Relaxed structures from a DFT study of Zn on Al's site near the interface of amorphous Al2O3 on amorphous In3GaZn2O8

They can include metastable forms and reference structures, such as a clean host or a free molecule. Learned potentials proposed many of the starting structures, and made any amorphous part.

A periodic cell (Al51Ga10In30O158Zn21, charge -1), relaxed in r2SCAN:
270
Lattice="11 0 0 0 11 0 0 0 26.1985" pbc="T T T"
O 7.538 9.463 0.244
O 0.333 10.06 0.211
In 8.253 3.512 0.38
In 2.554 3.726 0.636
O 5.549 7.158 0.646
Zn 6.934 0.229 0.802
Zn 3.613 0.316 0.762
O 9.221 5.175 1.022
Ga 5.732 5.261 1.045
O 5.97 3.181 1.149
In 3.464 7.435 1.1
In 9.392 9.092 1.078
O 1.306 7.72 1.162
O 3.852 5.2 1.413
In 0.087 6.013 1.423
Zn 0.047 2.403 1.622
O 9.179 2.232 1.707
O 3.272 9.658 1.736
O 3.293 2.014 1.907
Zn 1.337 9.705 1.953
O 1.04 3.958 2.271
O 5.849 0.095 2.422
O 9.432 7.481 2.414
O 0.861 0.774 2.563
O 8.849 10.506 2.57
Zn 8.453 5.709 2.728
In 5.334 2.105 2.788
O 6.518 5.61 2.762
O 3.923 7.239 3.16
Zn 4.126 5.167 3.416
Ga 10.323 0.076 3.506
Ga 2.343 1.52 3.467
Zn 8.864 2.709 3.533
O 0.555 6.485 3.614
O 0.235 9.419 3.621
In 4.28 9.431 3.566
O 7.157 1.945 3.939
O 9.434 4.483 4.023
Ga 10.178 7.712 4.128
In 7.263 10.675 4.149
O 4.706 3.502 4.206
O 6.15 8.899 4.2
O 3.55 0.348 4.272
In 0.641 4.408 4.32
Zn 2.299 7.094 4.282
O 10.03 1.479 4.607
In 6.415 6.863 4.579
O 2.65 5.264 4.816
O 1.769 2.551 4.88
O 8.531 7.106 5.019
O 2.941 8.689 5.207
Zn 1.172 9.461 5.354
In 6.318 2.847 5.634
O 8.838 10.127 5.577
O 6.851 4.961 5.68
O 10.846 8.068 5.898
Zn 4.308 0.469 6.047
O 6.342 0.462 5.986
In 8.956 4.965 6.078
In 3.15 3.866 6.184
O 0.108 4.811 6.314
O 5.132 6.886 6.252
In 9.157 1.006 6.481
Zn 1.193 1.547 6.516
O 4.518 2.344 6.61
O 8.139 2.916 6.752
O 1.221 10.617 6.838
In 8.876 8.384 6.877
Zn 0.387 6.535 7.089
In 3.845 8.204 7.113
Zn 5.861 5.454 7.316
O 10.634 1.891 7.533
O 4.297 10.264 7.607
O 2.123 2.823 7.713
O 9.355 6.396 7.655
O 1.778 7.712 7.881
O 7.119 8.705 7.975
In 6.418 10.727 8.012
O 4.173 4.683 8.073
Ga 0.919 9.414 8.175
O 8.344 0.508 8.384
In 4 2.521 8.695
O 10.162 9.122 8.745
O 5.946 1.668 8.93
In 7.783 2.761 8.862
O 6.835 4.798 8.894
In 0.386 3.012 9.07
O 4.31 7.967 9.192
Zn 8.638 5.588 9.29
O 9.474 3.842 9.659
O 1.757 9.649 9.799
In 3.882 10.088 9.828
Zn 2.364 7.531 9.943
In 6.484 8.075 9.877
O 3.202 1.077 9.968
In 4.804 5.197 10.05
In 9.283 0.087 10.168
Ga 10.188 8.066 10.341
O 6.017 10.1 10.258
O 10.842 1.384 10.41
O 1.806 3.752 10.38
O 8.524 7.237 10.367
O 0.574 6.927 10.637
Zn 1.451 0.39 10.681
O 4.623 3.228 10.722
Zn 5.982 1.709 10.95
O 7.97 1.675 10.866
O 6.05 6.457 11.131
O 3.264 6.262 11.176
Ga 2.956 2.718 11.521
O 9.936 9.566 11.491
In 9.276 2.974 11.854
In 1.436 5.309 11.87
O 3.6 9.505 11.885
Zn 7.97 6.41 12.128
O 2.066 1.28 12.298
O 7.942 4.529 12.3
Zn 5.418 10.113 12.361
O 10.807 4.127 12.526
O 5.311 1.026 12.604
In 4.666 6.873 12.748
O 2.869 4.003 12.834
O 6.078 8.428 12.878
O 10.021 1.473 13.329
Ga 9.967 9.042 13.302
O 8.706 7.7 13.381
Ga 0.85 1.433 13.624
In 2.512 9.437 13.613
O 0.637 8.382 13.711
Zn 7.249 4.331 14.063
O 5.383 5.214 14.072
O 3.284 7.526 14.1
Ga 6.09 1.333 14.198
O 1.043 5.651 14.151
O 7.552 2.395 14.329
Al 0.032 4.238 14.257
Zn 3.561 4.478 14.466
O 1.323 10.928 14.547
In 7.169 8.519 14.622
O 0.997 2.862 14.762
O 9.419 10.001 14.815
O 6.448 10.564 14.781
Al 0.783 7.145 14.982
In 9.13 1.193 15.23
O 9.693 4.435 15.38
O 7.452 5.916 15.351
O 3.071 9.434 15.75
Al 5.69 5.812 15.845
O 10.183 7.343 15.821
O 5.278 1.552 15.931
O 5.574 7.684 15.909
O 3.895 5.855 16.044
Al 9.054 5.985 16.021
Al 3.57 7.68 15.958
Al 1.81 10.557 16.244
O 3.042 3.564 16.261
Al 9.734 9.037 16.316
O 1.817 6.995 16.374
Al 6.205 0.076 16.473
Al 1.256 2.658 16.534
O 8.025 8.6 16.642
O 10.426 2.077 16.732
O 7.894 0.49 16.844
O 2.13 1.171 16.845
Al 2.344 5.269 16.772
Al 4.607 2.924 16.877
O 5.808 4.25 16.902
O 0.276 9.786 16.943
O 0.726 4.339 17.088
Al 9.792 3.688 17.27
O 5.475 9.832 17.436
Al 6.484 8.192 17.495
O 8.952 5.294 17.656
O 8.028 3.03 17.763
O 3.82 7.813 17.918
Al 7.223 4.654 18.002
O 6.637 6.441 18.029
O 2.571 10.337 18.276
Al 7.935 1.396 18.355
O 4.264 2.166 18.421
Al 4.053 9.453 18.386
O 2.544 5.336 18.524
Al 2.631 1.218 18.655
Al 0.804 9.67 18.679
O 1.452 2.575 18.8
Al 2.668 7.011 18.979
O 6.462 0.697 19.105
O 10.234 3.548 19.132
Al 1.077 4.404 19.088
O 1.309 8.078 19.224
O 6.786 8.593 19.26
O 10.099 9.131 19.252
O 9.284 1.002 19.414
Al 10.88 1.901 19.516
O 0.04 5.821 19.472
O 0.659 0.203 19.613
Al 7.195 6.872 19.715
O 7.449 4.785 19.841
Al 5.1 1.643 19.938
Al 9.4 5.085 19.873
Al 10.623 7.497 19.929
O 8.9 6.859 20.09
O 4.512 9.436 20.168
Al 9.487 10.434 20.242
O 3.388 0.972 20.346
Al 6.373 10.062 20.254
O 3.409 6.848 20.573
O 1.816 4.343 20.91
O 5.919 6.468 20.918
O 5.907 2.906 20.968
O 7.961 10.26 21.044
O 0.422 1.946 21.274
Al 6.152 4.706 21.285
Al 4.802 7.838 21.311
O 5.583 0.446 21.359
Al 0.892 0.228 21.48
Al 3.788 10.591 21.454
O 9.808 4.666 21.588
Al 2.921 5.538 21.639
O 0.116 7.502 21.645
O 2.08 9.916 21.577
O 10.361 10.433 21.771
O 6.127 8.861 22.008
Al 1.353 3.13 22.09
O 4.337 4.618 22.212
Al 6.493 1.752 22.285
Al 1.683 8.195 22.391
Al 0.07 5.79 22.482
O 3.584 8.287 22.613
Al 7.549 9.614 22.629
O 8.159 2.309 22.687
O 7.166 4.872 22.826
O 1.843 6.329 22.795
O 2.744 2.43 23.002
Al 8.815 4.12 22.957
O 0.601 4.066 23.331
O 3.983 10.96 23.277
O 0.979 0.459 23.457
Al 4.121 3.428 23.503
O 8.937 8.905 23.48
Al 10.406 9.998 23.451
O 7.031 0.105 23.579
O 5.572 2.42 23.683
O 9.778 5.896 23.744
Al 2.63 0.872 23.876
O 0.725 8.837 23.875
O 4.96 6.429 24.139
Al 8.49 1.474 24.245
Al 6.514 5.755 24.232
Al 4.098 7.901 24.227
Al 5.401 10.794 24.336
Al 9.199 7.377 24.411
O 9.796 0.317 24.591
O 9.319 3.373 24.603
O 5.332 9.1 24.84
O 7.511 7.104 24.854
Al 0.047 3.847 24.96
O 3.978 3.385 25.292
Al 0.512 0.603 25.355
O 2.772 8.031 25.362
O 2.337 0.603 25.556
Al 5.661 2.586 25.585
O 6.564 4.595 25.576
Al 0.98 8.402 25.628
O 7.435 1.782 25.655
O 5.17 0.759 25.818
O 10.224 7.76 25.793
Al 6.503 8.203 25.831
O 0.45 2.329 25.863
O 0.993 4.948 25.973

A periodic cell (Al51Ga10In30O158Zn21, net moment 1 μB), relaxed in HSE06:
270
Lattice="11 0 0 0 11 0 0 0 26.1985" pbc="T T T"
O 7.535 9.469 0.235
O 0.323 10.059 0.204
In 8.246 3.533 0.372
O 5.525 7.178 0.614
In 2.567 3.731 0.653
Zn 6.938 0.235 0.793
Zn 3.603 0.325 0.769
O 9.24 5.169 1.025
Ga 5.725 5.289 1.04
O 5.973 3.194 1.128
In 3.458 7.452 1.101
O 1.307 7.71 1.145
In 9.384 9.101 1.054
O 3.852 5.207 1.413
In 0.093 6.009 1.406
Zn 0.042 2.407 1.61
O 9.171 2.264 1.694
O 3.256 9.658 1.746
O 3.276 2.021 1.921
Zn 1.319 9.722 1.953
O 1.044 3.952 2.286
O 5.84 0.133 2.405
O 9.451 7.496 2.37
O 8.839 10.512 2.549
O 0.841 0.789 2.577
O 6.522 5.65 2.735
Zn 8.459 5.732 2.718
In 5.34 2.128 2.756
O 3.908 7.232 3.158
Zn 4.071 5.127 3.417
Ga 10.294 0.089 3.502
Ga 2.318 1.539 3.486
Zn 8.845 2.717 3.52
O 0.537 6.478 3.602
O 0.22 9.438 3.626
In 4.221 9.423 3.586
O 7.14 1.967 3.935
O 9.415 4.492 4.025
Ga 10.18 7.727 4.078
In 7.219 10.705 4.112
O 4.691 3.471 4.18
O 6.104 8.931 4.181
O 3.471 0.317 4.282
In 0.606 4.408 4.321
Zn 2.286 7.063 4.272
In 6.369 6.887 4.53
O 10.016 1.494 4.607
O 2.618 5.232 4.831
O 1.735 2.547 4.926
O 8.491 7.13 4.934
O 2.885 8.661 5.205
Zn 1.138 9.472 5.38
O 8.784 10.186 5.535
In 6.262 2.858 5.615
O 6.811 4.974 5.647
O 6.282 0.515 5.942
O 10.782 8.093 5.871
Zn 4.252 0.498 6.035
In 8.901 4.97 6.055
O 5.119 6.927 6.219
In 3.051 3.879 6.258
O 0.05 4.826 6.307
In 9.106 1.062 6.454
Zn 1.163 1.549 6.582
O 4.453 2.373 6.632
O 8.085 2.943 6.747
In 8.799 8.397 6.726
O 1.256 10.607 6.881
Zn 0.287 6.568 7.064
In 3.828 8.228 7.076
Zn 5.811 5.464 7.267
O 10.599 1.771 7.624
O 9.266 6.454 7.604
O 4.291 10.246 7.562
O 2.051 2.851 7.814
O 1.704 7.74 7.88
O 7.107 8.749 7.85
In 6.378 10.757 7.929
O 4.098 4.725 8.013
Ga 0.92 9.468 8.247
O 8.278 0.533 8.332
In 3.966 2.489 8.72
O 10.155 9.225 8.837
O 5.931 1.699 8.949
In 7.729 2.801 8.871
O 6.75 4.84 8.881
In 0.268 3.029 9.107
O 4.324 7.972 9.148
Zn 8.573 5.621 9.249
O 9.393 3.884 9.541
In 6.468 8.095 9.697
Zn 2.131 7.476 9.829
In 3.907 10.007 9.847
O 3.236 0.94 9.865
O 1.771 9.605 9.895
In 9.366 0.051 9.998
In 4.674 5.24 9.963
O 6.027 10.13 10.137
O 8.397 7.283 10.345
Ga 10.058 8.109 10.386
O 10.846 1.364 10.471
O 1.569 3.828 10.508
Zn 1.534 0.498 10.675
O 4.429 3.313 10.659
O 0.376 6.905 10.652
O 8.016 1.586 10.832
Zn 6.033 1.231 10.851
O 3.072 6.318 11.043
O 5.893 6.519 11.02
O 9.826 9.566 11.546
Ga 2.876 2.987 11.605
In 1.19 5.376 11.912
O 3.803 9.454 12.034
In 9.226 2.532 12.142
Zn 7.69 6.772 12.163
O 2.172 1.427 12.297
In 4.427 7.373 12.292
O 7.955 4.783 12.435
O 5.464 1.038 12.642
O 10.464 4.032 12.626
O 6.26 8.277 12.839
O 2.759 4.258 12.908
Zn 5.586 10.143 12.886
Ga 9.974 9.074 13.345
O 10.224 1.159 13.401
O 8.797 7.656 13.524
Ga 1.018 1.436 13.686
In 2.543 9.396 13.696
O 0.661 8.43 13.796
O 0.72 5.721 14.002
O 3.427 7.48 14.042
Ga 6 2 14.087
O 7.874 2.284 14.106
O 5.59 3.782 14.155
Al 10.909 4.222 14.309
Zn 7.507 4.293 14.319
Zn 3.815 4.43 14.421
O 1.549 10.959 14.595
In 7.202 8.369 14.714
O 6.405 10.313 14.709
O 0.968 2.901 14.784
O 9.476 9.939 14.922
Al 0.737 7.115 14.993
In 9.219 1.057 15.268
O 9.571 4.434 15.449
O 7.354 5.89 15.47
O 3.139 9.347 15.769
O 5.37 1.561 15.858
O 4.101 5.765 15.95
Al 3.673 7.608 15.897
O 10.235 7.278 15.962
O 5.624 7.702 16.044
Al 9 6.013 16.152
O 1.95 6.846 16.209
Al 6.193 0.029 16.277
O 3.081 3.524 16.283
Al 1.924 10.513 16.312
Al 9.808 8.982 16.399
Al 5.804 5.892 16.47
Al 1.281 2.648 16.57
O 10.448 2.054 16.735
Al 2.444 5.188 16.741
O 8.12 8.483 16.731
O 7.855 0.436 16.786
O 2.137 1.151 16.876
Al 4.636 2.85 16.899
O 0.359 9.74 16.953
O 0.74 4.338 17.061
O 5.803 4.186 17.203
Al 9.804 3.643 17.304
O 5.535 9.877 17.446
Al 6.554 8.296 17.563
O 8.918 5.231 17.741
O 8.078 2.925 17.801
O 3.854 7.761 17.907
O 6.61 6.424 18.048
Al 7.279 4.471 18.174
O 2.627 10.284 18.227
Al 7.945 1.273 18.339
O 4.282 2.039 18.41
Al 4.11 9.414 18.364
O 2.587 5.322 18.49
Al 2.611 1.167 18.695
Al 0.864 9.653 18.691
O 1.48 2.591 18.774
Al 2.709 6.984 18.99
O 10.258 3.527 19.141
Al 1.112 4.398 19.075
O 6.517 0.657 19.185
O 1.343 8.042 19.196
O 6.819 8.571 19.307
O 10.157 9.128 19.252
O 9.35 0.917 19.353
Al 10.914 1.881 19.494
O 0.071 5.806 19.451
O 0.8 0.233 19.559
Al 7.214 6.84 19.753
O 7.478 4.769 19.922
Al 9.449 5.08 19.887
Al 10.665 7.48 19.92
Al 5.111 1.593 19.954
O 8.931 6.849 20.056
O 4.53 9.41 20.157
Al 6.38 10.046 20.309
Al 9.482 10.39 20.252
O 3.387 0.943 20.373
O 3.433 6.82 20.582
O 1.835 4.342 20.905
O 5.93 6.444 20.93
O 5.899 2.885 20.976
O 7.979 10.252 21.074
O 0.446 1.935 21.248
Al 6.129 4.681 21.344
Al 4.817 7.82 21.326
O 5.575 0.421 21.386
Al 0.941 0.226 21.455
Al 3.797 10.553 21.468
O 9.832 4.669 21.593
O 0.142 7.482 21.631
O 2.088 9.883 21.555
Al 2.931 5.528 21.659
O 10.411 10.426 21.728
O 6.147 8.857 21.992
Al 1.353 3.128 22.082
O 4.344 4.605 22.231
Al 6.498 1.735 22.302
Al 1.692 8.189 22.395
Al 0.086 5.787 22.495
O 3.596 8.294 22.605
O 8.158 2.323 22.688
Al 7.549 9.62 22.659
O 7.17 4.874 22.849
O 1.856 6.327 22.804
O 2.735 2.433 23.01
Al 8.826 4.142 22.963
O 0.605 4.066 23.327
O 3.971 10.954 23.28
O 0.989 0.447 23.43
Al 10.433 10.017 23.422
Al 4.118 3.412 23.517
O 8.961 8.922 23.464
O 7.021 0.113 23.574
O 5.566 2.408 23.689
O 9.772 5.907 23.728
Al 2.626 0.871 23.874
O 0.731 8.837 23.862
O 4.979 6.459 24.1
Al 8.518 1.517 24.248
Al 6.522 5.778 24.241
Al 4.104 7.917 24.227
Al 5.395 10.816 24.333
Al 9.209 7.395 24.398
O 9.808 0.332 24.558
O 9.329 3.377 24.597
O 7.519 7.136 24.837
O 5.338 9.118 24.821
Al 0.063 3.824 24.96
Al 0.512 0.593 25.348
O 3.982 3.383 25.3
O 2.777 8.04 25.358
O 2.33 0.591 25.546
O 7.439 1.801 25.642
Al 5.66 2.577 25.587
O 6.576 4.641 25.593
Al 0.981 8.408 25.621
O 5.167 0.764 25.821
O 10.229 7.774 25.775
Al 6.498 8.218 25.816
O 0.443 2.309 25.853
O 1.002 4.915 25.981

A periodic cell (Al51Ga10In30O158Zn21, charge -1), relaxed in HSE06:
270
Lattice="11 0 0 0 11 0 0 0 26.1985" pbc="T T T"
O 7.545 9.467 0.232
O 0.327 10.057 0.2
In 8.246 3.525 0.385
O 5.532 7.185 0.614
In 2.58 3.741 0.66
Zn 6.947 0.23 0.798
Zn 3.606 0.327 0.765
O 9.243 5.16 1.033
Ga 5.741 5.299 1.046
O 5.989 3.19 1.129
In 3.461 7.456 1.097
O 1.308 7.709 1.133
In 9.388 9.086 1.066
O 3.869 5.215 1.412
In 0.1 6.005 1.413
Zn 0.053 2.393 1.615
O 9.18 2.251 1.695
O 3.269 9.663 1.742
O 3.298 2.02 1.912
Zn 1.332 9.713 1.95
O 1.053 3.949 2.269
O 5.865 0.121 2.411
O 9.476 7.478 2.377
O 0.867 0.778 2.574
O 8.858 10.49 2.562
O 6.535 5.664 2.743
Zn 8.475 5.715 2.741
In 5.362 2.116 2.762
O 3.905 7.248 3.146
Zn 4.127 5.159 3.426
Ga 10.319 0.068 3.507
Ga 2.352 1.525 3.479
Zn 8.868 2.697 3.53
O 0.57 6.474 3.593
O 0.249 9.426 3.627
In 4.249 9.42 3.582
O 7.157 1.949 3.944
O 9.441 4.474 4.032
Ga 10.204 7.715 4.093
In 7.254 10.693 4.149
O 4.742 3.491 4.162
O 6.129 8.925 4.187
O 3.532 0.329 4.28
In 0.648 4.407 4.309
Zn 2.309 7.071 4.296
O 10.021 1.467 4.598
In 6.436 6.894 4.579
O 2.665 5.237 4.832
O 1.772 2.555 4.89
O 8.539 7.143 4.955
O 2.92 8.68 5.213
Zn 1.166 9.471 5.394
In 6.294 2.878 5.612
O 8.829 10.168 5.569
O 6.865 4.991 5.666
O 10.835 8.076 5.868
Zn 4.331 0.491 6.042
O 6.355 0.493 5.99
In 8.965 4.919 6.084
O 5.126 6.901 6.221
In 3.077 3.881 6.263
O 0.123 4.846 6.28
In 9.134 1.041 6.483
Zn 1.173 1.56 6.539
O 4.497 2.379 6.601
O 8.081 2.932 6.752
In 8.883 8.393 6.805
O 1.177 10.631 6.885
Zn 0.351 6.564 7.069
In 3.872 8.231 7.094
Zn 5.842 5.459 7.29
O 10.587 2.066 7.414
O 9.325 6.407 7.605
O 4.333 10.252 7.572
O 2.114 2.79 7.787
O 1.766 7.737 7.858
O 7.153 8.72 7.885
In 6.449 10.745 7.996
O 4.141 4.689 8.053
Ga 0.928 9.454 8.245
O 8.365 0.543 8.409
In 4.003 2.481 8.699
O 10.176 9.108 8.764
O 5.968 1.708 8.943
In 7.78 2.788 8.883
O 6.784 4.835 8.898
In 0.304 2.979 9.101
Zn 8.622 5.589 9.247
O 4.372 7.964 9.158
O 9.435 3.863 9.576
Zn 2.203 7.468 9.817
In 6.53 8.081 9.764
In 3.982 10.005 9.849
O 3.344 0.955 9.931
O 1.841 9.573 9.851
In 4.755 5.206 10.014
O 6.094 10.104 10.144
In 9.27 0.119 10.219
O 10.968 1.188 10.19
Ga 10.094 8.076 10.338
O 1.682 3.789 10.418
O 8.451 7.22 10.362
O 0.437 6.9 10.638
Zn 1.609 0.417 10.654
O 4.524 3.254 10.702
Zn 5.917 1.571 10.918
O 7.977 1.685 10.908
O 3.127 6.294 11.036
O 5.932 6.521 11.072
O 9.821 9.527 11.525
Ga 2.899 2.909 11.578
In 1.234 5.324 11.86
O 3.742 9.476 12.014
Zn 7.814 6.481 12.135
O 2.118 1.391 12.281
In 8.969 2.876 12.269
In 4.429 7.408 12.295
O 7.822 4.614 12.454
O 10.684 3.94 12.564
O 5.383 1.1 12.676
O 2.782 4.214 12.849
O 6.195 8.399 12.809
Zn 5.563 10.218 12.837
O 10.092 1.291 13.336
Ga 9.921 9.005 13.323
O 8.722 7.607 13.492
Ga 0.897 1.463 13.616
In 2.489 9.422 13.672
O 0.622 8.416 13.775
O 0.786 5.715 13.999
O 3.392 7.507 14.036
Ga 5.924 1.958 14.186
O 7.763 2.303 14.209
Zn 7.268 4.351 14.248
Al 10.957 4.221 14.266
O 5.426 3.707 14.384
Zn 3.677 4.407 14.446
O 1.436 10.976 14.558
In 7.132 8.387 14.659
O 6.386 10.361 14.713
O 0.988 2.89 14.776
O 9.445 9.94 14.864
Al 0.72 7.111 14.98
In 9.168 1.072 15.231
O 9.624 4.44 15.416
O 7.305 5.872 15.479
O 3.072 9.37 15.755
O 5.321 1.514 15.946
O 10.191 7.283 15.915
Al 3.627 7.626 15.884
O 4.047 5.78 15.959
O 5.583 7.707 16.028
Al 8.981 5.982 16.082
O 1.905 6.868 16.23
Al 6.193 0.013 16.308
O 3.037 3.533 16.314
Al 9.76 8.989 16.348
Al 1.847 10.535 16.268
Al 5.756 5.896 16.474
Al 1.261 2.647 16.55
O 10.429 2.055 16.714
O 8.073 8.514 16.687
O 7.861 0.418 16.8
Al 2.409 5.206 16.756
O 2.109 1.149 16.873
Al 4.615 2.873 16.895
O 0.305 9.748 16.942
O 0.722 4.333 17.083
O 5.762 4.21 17.247
Al 9.799 3.654 17.268
Al 6.534 8.296 17.547
O 5.508 9.865 17.457
O 8.901 5.239 17.7
O 8.062 2.933 17.782
O 3.82 7.773 17.904
O 6.59 6.446 18.041
Al 7.273 4.481 18.152
O 2.592 10.294 18.245
Al 7.934 1.287 18.331
O 4.251 2.07 18.422
Al 4.074 9.422 18.362
O 2.562 5.331 18.503
Al 2.603 1.178 18.683
Al 0.831 9.658 18.678
O 1.458 2.582 18.795
Al 2.682 6.993 18.989
O 10.235 3.533 19.133
Al 1.087 4.394 19.067
O 6.497 0.669 19.173
O 1.316 8.05 19.195
O 6.815 8.582 19.297
O 10.131 9.128 19.26
O 9.323 0.938 19.366
Al 10.892 1.887 19.499
O 0.053 5.807 19.456
O 0.746 0.222 19.574
Al 7.201 6.85 19.739
Al 5.094 1.606 19.948
O 7.469 4.773 19.907
Al 9.433 5.078 19.883
Al 10.644 7.483 19.919
O 8.914 6.846 20.057
O 4.518 9.413 20.156
Al 9.478 10.405 20.25
Al 6.372 10.058 20.29
O 3.37 0.945 20.374
O 3.416 6.829 20.579
O 1.82 4.346 20.91
O 5.918 6.448 20.92
O 5.892 2.89 20.977
O 7.967 10.261 21.066
O 0.431 1.937 21.257
Al 6.127 4.686 21.332
Al 4.808 7.828 21.314
O 5.565 0.427 21.379
Al 0.925 0.224 21.452
Al 3.787 10.558 21.463
O 9.822 4.668 21.591
O 0.131 7.481 21.631
O 2.077 9.885 21.56
Al 2.921 5.531 21.653
O 10.392 10.431 21.739
O 6.139 8.857 21.989
Al 1.345 3.129 22.083
O 4.335 4.61 22.229
Al 6.493 1.736 22.297
Al 1.684 8.19 22.391
Al 0.079 5.785 22.488
O 3.591 8.294 22.602
Al 7.541 9.624 22.647
O 8.152 2.327 22.688
O 7.163 4.878 22.844
O 1.847 6.329 22.802
O 2.73 2.437 23.012
Al 8.82 4.147 22.964
O 0.597 4.066 23.328
O 3.967 10.956 23.278
O 0.983 0.447 23.435
Al 10.423 10.016 23.427
Al 4.116 3.416 23.516
O 8.949 8.924 23.462
O 7.015 0.116 23.565
O 5.564 2.41 23.688
O 9.763 5.908 23.722
Al 2.622 0.873 23.872
O 0.723 8.835 23.86
O 4.973 6.458 24.106
Al 8.521 1.525 24.247
Al 6.517 5.778 24.241
Al 4.104 7.921 24.223
Al 5.393 10.819 24.329
Al 9.204 7.397 24.393
O 9.803 0.333 24.56
O 9.326 3.379 24.598
O 7.515 7.136 24.833
O 5.34 9.121 24.818
Al 0.063 3.823 24.963
Al 0.511 0.592 25.347
O 3.986 3.386 25.3
O 2.778 8.047 25.353
O 2.331 0.596 25.545
O 7.441 1.799 25.639
Al 5.663 2.578 25.588
O 6.579 4.644 25.595
Al 0.979 8.408 25.618
O 5.171 0.764 25.818
O 10.224 7.775 25.77
Al 6.502 8.223 25.813
O 0.436 2.306 25.852
O 1.006 4.916 25.977
